According to ωB97M-V without VV10//ωB97X-D3(BJ), gaseous Te(NCO)2 (name: bis(isocyanato)tellurium) (remark: not checked against measurements) has a mean electronic polarisability at zero frequency of 12.0 Å³.
At the ωB97M-V without VV10//ωB97X-D3(BJ) level, gaseous InHCl (name: chlorohydridoindium) (remark: not checked against measurements) shows a mean electronic polarisability at zero frequency of 8.72 Å³.
According to ωB97M-V without VV10//ωB97X-D3(BJ), gaseous SnMe2(OMe) (name: methoxodimethyltin) (remark: not checked against measurements) has a mean electronic polarisability at zero frequency of 13.4 Å³.
At the ωB97M-V without VV10//ωB97X-D3(BJ) level, gaseous SH(NMe2) (name: (dimethylamido)hydridosulfur) (remark: not checked against measurements) shows a mean electronic polarisability at zero frequency of 8.66 Å³.
According to ωB97M-V without VV10//ωB97X-D3(BJ), gaseous InH2Me (name: dihydrido(methyl)indium) (remark: not checked against measurements) has a mean electronic polarisability at zero frequency of 7.90 Å³.
According to ωB97M-V without VV10//ωB97X-D3(BJ), gaseous Ti(NCO)(OMe)3 (name: (isocyanato)trimethoxotitanium) (remark: not checked against measurements) has a mean electronic polarisability at zero frequency of 17.2 Å³.
According to ωB97M-V without VV10//ωB97X-D3(BJ), gaseous B(vinyl) (name: vinylboron) (remark: not checked against measurements) has a mean electronic polarisability at zero frequency of 6.91 Å³.
At the ωB97M-V without VV10//ωB97X-D3(BJ) level, gaseous W(NH2)2 (name: diamidotungsten) (remark: not checked against measurements; a ground state's spin is unsure) shows a mean electronic polarisability at zero frequency of 10.6 Å³.
At the ωB97M-V without VV10//ωB97X-D3(BJ) level, gaseous ZnEtBr (name: bromo(ethyl)zinc) (remark: not checked against measurements) shows a mean electronic polarisability at zero frequency of 11.0 Å³.
At the ωB97M-V without VV10//ωB97X-D3(BJ) level, gaseous GeCl4 (name: germanium tetrachloride) (remark: not checked against measurements) shows a mean electronic polarisability at zero frequency of 12.5 Å³.
According to ωB97M-V without VV10//ωB97X-D3(BJ), gaseous SiF2(NEt2) (name: (diethylamido)difluorosilicon) (remark: not checked against measurements) has a mean electronic polarisability at zero frequency of 13.1 Å³.
According to ωB97M-V without VV10//ωB97X-D3(BJ), gaseous Au(PH3) (name: (phosphine)gold) (remark: not checked against measurements) has a mean electronic polarisability at zero frequency of 11.5 Å³.
According to ωB97M-V without VV10//ωB97X-D3(BJ), gaseous AgI (name: silver monoiodide) (remark: not checked against measurements) has a mean electronic polarisability at zero frequency of 9.69 Å³.
According to ωB97M-V without VV10//ωB97X-D3(BJ), gaseous GeMe3(SiMe3) (name: trimethyl(trimethylsilyl)germane) (remark: not checked against measurements) has a mean electronic polarisability at zero frequency of 20.3 Å³.
At the ωB97M-V without VV10//ωB97X-D3(BJ) level, gaseous CrBr2 (name: chromium dibromide) (remark: not checked against measurements) shows a mean electronic polarisability at zero frequency of 11.5 Å³.
At the ωB97M-V without VV10//ωB97X-D3(BJ) level, gaseous BMe(NMe2) (name: (dimethylamido)(methyl)boron) (remark: not checked against measurements) shows a mean electronic polarisability at zero frequency of 10.2 Å³.
At the ωB97M-V without VV10//ωB97X-D3(BJ) level, gaseous Co(SiH3)(CO)2 (name: dicarbonyl(silyl)cobalt) (remark: not checked against measurements; a ground state's spin is unsure) shows a mean electronic polarisability at zero frequency of 14.3 Å³.
At the ωB97M-V without VV10//ωB97X-D3(BJ) level, gaseous ZnEt(NHMe) (name: ethyl(methylamido)zinc) (remark: not checked against measurements) shows a mean electronic polarisability at zero frequency of 11.0 Å³.
According to ωB97M-V without VV10//ωB97X-D3(BJ), gaseous TiCl(NH2)2 (name: diamidochlorotitanium) (remark: not checked against measurements) has a mean electronic polarisability at zero frequency of 10.5 Å³.
According to ωB97M-V without VV10//ωB97X-D3(BJ), gaseous HfOCl (name: chlorooxohafnium) (remark: not checked against measurements) has a mean electronic polarisability at zero frequency of 12.4 Å³.
At the ωB97M-V without VV10//ωB97X-D3(BJ) level, gaseous MoCl(NMe2) (name: chloro(dimethylamido)molybdenum) (remark: not checked against measurements) shows a mean electronic polarisability at zero frequency of 15.0 Å³.
According to ωB97M-V without VV10//ωB97X-D3(BJ), gaseous MoBr (name: molybdenum monobromide) (remark: not checked against measurements) has a mean electronic polarisability at zero frequency of 11.2 Å³.
At the ωB97M-V without VV10//ωB97X-D3(BJ) level, gaseous Co(SiCl3)(CO)2 (name: dicarbonyl(trichlorosilyl)cobalt) (remark: not checked against measurements; a ground state's spin is unsure) shows a mean electronic polarisability at zero frequency of 19.3 Å³.
At the ωB97M-V without VV10//ωB97X-D3(BJ) level, gaseous Si(OMe)2(OEt) (name: ethoxodimethoxosilicon) (remark: not checked against measurements) shows a mean electronic polarisability at zero frequency of 13.9 Å³.